Relaxed structures from a DFT study of CF4 adsorbed on hydroxylated wurtzite ZnO(0001), with 5.6 bridging OH per nm²

They can include metastable forms and reference structures, such as a clean host or a free molecule. Learned potentials proposed many of the starting structures, and made any amorphous part.

A slab (CF4H12O54Zn48), relaxed in r2SCAN+rVV10 with the first 54 atoms held:
119
Lattice="11.174 0 0 -5.587 9.677 0 0 0 29" pbc="T T F"
H 0.863 1.576 5
H 6.45 1.576 5
H 0.863 4.802 5
H 6.45 4.801 5
H 0.863 8.027 5
H 6.45 8.027 5
O 0.86 1.577 5.964
O 6.447 1.577 5.964
O 3.672 3.197 5.997
O 9.259 3.197 5.997
O 0.86 4.803 5.964
O 6.447 4.803 5.964
O -1.915 6.423 5.997
O 3.672 6.423 5.997
O 0.86 8.028 5.964
O 6.447 8.029 5.964
O -1.915 9.648 5.997
O 3.672 9.649 5.997
Zn 4.475 1.585 6.592
Zn 10.062 1.585 6.592
Zn 1.898 3.19 6.626
Zn 7.486 3.19 6.626
Zn -1.112 4.81 6.592
Zn 4.475 4.81 6.592
Zn -3.688 6.416 6.626
Zn 1.899 6.416 6.626
Zn -1.112 8.036 6.592
Zn 4.475 8.036 6.592
Zn -3.688 9.642 6.626
Zn 1.898 9.642 6.626
O 4.606 1.587 8.586
O 10.193 1.587 8.586
O 1.752 3.179 8.559
O 7.339 3.179 8.559
O -0.981 4.812 8.586
O 4.606 4.812 8.586
O 1.752 6.405 8.559
O 7.339 6.405 8.559
O -0.981 8.038 8.586
O 4.606 8.038 8.586
O -3.836 9.63 8.559
O 1.752 9.63 8.559
Zn 3.638 3.2 9.166
Zn 9.225 3.2 9.166
Zn -1.949 6.425 9.166
Zn 3.638 6.425 9.166
Zn -1.949 9.651 9.166
Zn 3.638 9.651 9.166
Zn 0.864 1.565 9.272
Zn 6.451 1.565 9.272
Zn 0.864 4.791 9.272
Zn 6.451 4.79 9.272
Zn 0.864 8.016 9.272
Zn 6.451 8.016 9.272
O 3.582 3.193 11.127
O 9.167 3.194 11.127
O -2.005 6.418 11.127
O 3.58 6.417 11.127
O -2.007 9.644 11.129
O 3.584 9.644 11.125
O 0.888 1.577 11.23
O 6.473 1.575 11.23
O 0.887 4.801 11.23
O 6.474 4.8 11.23
O 0.887 8.025 11.23
O 6.475 8.024 11.229
Zn 4.556 1.581 11.676
Zn 10.144 1.582 11.673
Zn -1.03 4.805 11.677
Zn 4.557 4.806 11.677
Zn -1.031 8.03 11.675
Zn 4.557 8.03 11.673
Zn 1.782 3.189 11.958
Zn 7.367 3.187 11.959
Zn 1.78 6.414 11.959
Zn 7.368 6.412 11.959
Zn -3.811 9.639 11.958
Zn 1.782 9.639 11.953
O 4.534 1.579 13.604
O 10.121 1.582 13.598
O -1.053 4.804 13.603
O 4.534 4.805 13.603
O -1.053 8.029 13.603
O 4.535 8.027 13.598
O 1.8 3.192 13.966
O 7.383 3.188 13.969
O 1.796 6.417 13.969
O 7.386 6.413 13.967
O -3.798 9.64 13.967
O 1.804 9.641 13.956
Zn 3.715 3.192 14.312
Zn 9.3 3.192 14.307
Zn -1.872 6.416 14.313
Zn 3.714 6.417 14.307
Zn -1.874 9.642 14.286
Zn 3.718 9.643 14.303
Zn 0.673 1.583 14.56
Zn 6.266 1.573 14.566
Zn 0.675 4.804 14.569
Zn 6.262 4.802 14.569
Zn 0.679 8.033 14.566
Zn 6.26 8.024 14.563
O -0.309 3.19 15.697
O 5.272 3.192 15.7
O -0.315 6.418 15.701
O 5.279 6.421 15.697
O -0.286 9.643 15.693
O 5.26 9.644 15.705
H -0.438 3.183 16.649
H 5.15 6.429 16.649
H 5.072 9.643 16.647
H 5.136 3.193 16.651
H -0.452 6.417 16.651
H -0.352 9.638 16.651
F 2.466 1.166 16.88
F -3.129 8.673 16.976
C 2.436 0.114 17.681
F 1.337 0.151 18.421
F 3.498 0.146 18.48

A slab (CF4H12O54Zn48), relaxed in r2SCAN+rVV10 with the first 54 atoms held:
119
Lattice="11.174 0 0 -5.587 9.677 0 0 0 29" pbc="T T F"
H 0.863 1.576 5
H 6.45 1.576 5
H 0.863 4.802 5
H 6.45 4.801 5
H 0.863 8.027 5
H 6.45 8.027 5
O 0.86 1.577 5.964
O 6.447 1.577 5.964
O 3.672 3.197 5.997
O 9.259 3.197 5.997
O 0.86 4.803 5.964
O 6.447 4.803 5.964
O -1.915 6.423 5.997
O 3.672 6.423 5.997
O 0.86 8.028 5.964
O 6.447 8.029 5.964
O -1.915 9.648 5.997
O 3.672 9.649 5.997
Zn 4.475 1.585 6.592
Zn 10.062 1.585 6.592
Zn 1.898 3.19 6.626
Zn 7.486 3.19 6.626
Zn -1.112 4.81 6.592
Zn 4.475 4.81 6.592
Zn -3.688 6.416 6.626
Zn 1.899 6.416 6.626
Zn -1.112 8.036 6.592
Zn 4.475 8.036 6.592
Zn -3.688 9.642 6.626
Zn 1.898 9.642 6.626
O 4.606 1.587 8.586
O 10.193 1.587 8.586
O 1.752 3.179 8.559
O 7.339 3.179 8.559
O -0.981 4.812 8.586
O 4.606 4.812 8.586
O 1.752 6.405 8.559
O 7.339 6.405 8.559
O -0.981 8.038 8.586
O 4.606 8.038 8.586
O -3.836 9.63 8.559
O 1.752 9.63 8.559
Zn 3.638 3.2 9.166
Zn 9.225 3.2 9.166
Zn -1.949 6.425 9.166
Zn 3.638 6.425 9.166
Zn -1.949 9.651 9.166
Zn 3.638 9.651 9.166
Zn 0.864 1.565 9.272
Zn 6.451 1.565 9.272
Zn 0.864 4.791 9.272
Zn 6.451 4.79 9.272
Zn 0.864 8.016 9.272
Zn 6.451 8.016 9.272
O 3.582 3.193 11.127
O 9.167 3.194 11.127
O -2.005 6.418 11.127
O 3.58 6.417 11.127
O -2.007 9.644 11.129
O 3.584 9.644 11.125
O 0.888 1.577 11.229
O 6.473 1.575 11.23
O 0.887 4.801 11.23
O 6.474 4.8 11.23
O 0.886 8.025 11.23
O 6.475 8.024 11.23
Zn 4.556 1.581 11.675
Zn 10.144 1.582 11.673
Zn -1.03 4.806 11.677
Zn 4.557 4.806 11.677
Zn -1.031 8.031 11.675
Zn 4.557 8.03 11.673
Zn 1.781 3.189 11.959
Zn 7.366 3.187 11.959
Zn 1.779 6.413 11.959
Zn 7.368 6.412 11.959
Zn -3.812 9.639 11.958
Zn 1.782 9.639 11.953
O 4.533 1.579 13.604
O 10.121 1.582 13.598
O -1.053 4.804 13.603
O 4.534 4.805 13.603
O -1.054 8.03 13.603
O 4.534 8.027 13.598
O 1.799 3.192 13.967
O 7.382 3.188 13.969
O 1.795 6.417 13.969
O 7.386 6.412 13.967
O -3.799 9.64 13.967
O 1.804 9.64 13.956
Zn 3.715 3.193 14.313
Zn 9.3 3.192 14.307
Zn -1.872 6.416 14.313
Zn 3.713 6.418 14.307
Zn -1.874 9.643 14.286
Zn 3.718 9.643 14.303
Zn 0.672 1.582 14.562
Zn 6.265 1.572 14.566
Zn 0.675 4.804 14.569
Zn 6.262 4.802 14.569
Zn 0.678 8.033 14.566
Zn 6.26 8.023 14.562
O -0.309 3.19 15.697
O 5.272 3.192 15.701
O -0.316 6.418 15.701
O 5.278 6.421 15.697
O -0.287 9.643 15.693
O 5.259 9.644 15.705
H -0.438 3.185 16.649
H 5.149 6.431 16.649
H 5.07 9.647 16.647
H 5.135 3.195 16.652
H -0.452 6.42 16.652
H -0.352 9.645 16.651
F 2.46 1.071 16.916
F -3.129 8.576 16.936
C -3.155 9.669 17.68
F 1.333 0 18.42
F -2.093 9.676 18.48

A slab (CF4H12O54Zn48), relaxed in r2SCAN+rVV10 with the first 54 atoms held:
119
Lattice="11.174 0 0 -5.587 9.677 0 0 0 29" pbc="T T F"
H 0.863 1.576 5
H 6.45 1.576 5
H 0.863 4.802 5
H 6.45 4.801 5
H 0.863 8.027 5
H 6.45 8.027 5
O 0.86 1.577 5.964
O 6.447 1.577 5.964
O 3.672 3.197 5.997
O 9.259 3.197 5.997
O 0.86 4.803 5.964
O 6.447 4.803 5.964
O -1.915 6.423 5.997
O 3.672 6.423 5.997
O 0.86 8.028 5.964
O 6.447 8.029 5.964
O -1.915 9.648 5.997
O 3.672 9.649 5.997
Zn 4.475 1.585 6.592
Zn 10.062 1.585 6.592
Zn 1.898 3.19 6.626
Zn 7.486 3.19 6.626
Zn -1.112 4.81 6.592
Zn 4.475 4.81 6.592
Zn -3.688 6.416 6.626
Zn 1.899 6.416 6.626
Zn -1.112 8.036 6.592
Zn 4.475 8.036 6.592
Zn -3.688 9.642 6.626
Zn 1.898 9.642 6.626
O 4.606 1.587 8.586
O 10.193 1.587 8.586
O 1.752 3.179 8.559
O 7.339 3.179 8.559
O -0.981 4.812 8.586
O 4.606 4.812 8.586
O 1.752 6.405 8.559
O 7.339 6.405 8.559
O -0.981 8.038 8.586
O 4.606 8.038 8.586
O -3.836 9.63 8.559
O 1.752 9.63 8.559
Zn 3.638 3.2 9.166
Zn 9.225 3.2 9.166
Zn -1.949 6.425 9.166
Zn 3.638 6.425 9.166
Zn -1.949 9.651 9.166
Zn 3.638 9.651 9.166
Zn 0.864 1.565 9.272
Zn 6.451 1.565 9.272
Zn 0.864 4.791 9.272
Zn 6.451 4.79 9.272
Zn 0.864 8.016 9.272
Zn 6.451 8.016 9.272
O 3.58 3.194 11.127
O 9.169 3.193 11.127
O -2.007 6.417 11.127
O 3.582 6.418 11.127
O -2.003 9.644 11.125
O 3.58 9.644 11.129
O 0.886 1.575 11.23
O 6.475 1.577 11.229
O 0.887 4.8 11.23
O 6.474 4.801 11.23
O 0.888 8.024 11.229
O 6.473 8.026 11.23
Zn 4.557 1.582 11.673
Zn 10.143 1.581 11.675
Zn -1.03 4.806 11.677
Zn 4.557 4.806 11.677
Zn -1.03 8.03 11.673
Zn 4.556 8.031 11.675
Zn 1.78 3.188 11.959
Zn 7.368 3.189 11.959
Zn 1.781 6.412 11.959
Zn 7.367 6.414 11.959
Zn -3.805 9.639 11.953
Zn 1.776 9.639 11.958
O 4.534 1.582 13.598
O 10.12 1.58 13.604
O -1.053 4.805 13.603
O 4.534 4.805 13.603
O -1.053 8.028 13.598
O 4.533 8.03 13.603
O 1.795 3.188 13.969
O 7.386 3.192 13.967
O 1.799 6.413 13.967
O 7.383 6.417 13.969
O -3.783 9.641 13.956
O 1.789 9.641 13.967
Zn 3.713 3.192 14.307
Zn 9.302 3.193 14.313
Zn -1.874 6.418 14.307
Zn 3.715 6.417 14.313
Zn -1.869 9.643 14.303
Zn 3.713 9.643 14.286
Zn 0.678 1.573 14.566
Zn 6.259 1.583 14.561
Zn 0.675 4.802 14.569
Zn 6.262 4.804 14.569
Zn 0.673 8.024 14.563
Zn 6.265 8.034 14.566
O -0.315 3.193 15.701
O 5.278 3.19 15.697
O -0.309 6.421 15.697
O 5.272 6.419 15.701
O -0.328 9.645 15.705
O 5.301 9.644 15.693
H 5.149 3.185 16.649
H -0.438 6.431 16.649
H -0.516 9.646 16.647
H -0.452 3.195 16.652
H 5.135 6.42 16.652
H 5.235 9.644 16.651
F 8.047 1.104 16.91
F 2.459 8.609 16.948
C 8.02 0.031 17.682
F 6.92 0.045 18.422
F 9.081 0.045 18.483
